Calculated properties

DFT-PBEsol gives orthorhombic Ba2SrS3 (Immm) a bulk elastic modulus of 48 GPa.